DFT results

low-density amorphous structure of InGaZnO4 at 5.24 grams per cubic centimetre, O atom (bonded to 2 In and 1 Ga at 1.82 to 2.13 Å), quenched structure 7, no defects
functional: HSE06 on r2SCAN geometries
remark: such values missed their lab check; a learned potential made the glass
¹⁷O C_Q: 4.65 MHz